Calculated properties

[perturbation theory (r²SCAN)] AgMg2InS4 [Cm]: ε_∞ used in AMSET = 5.0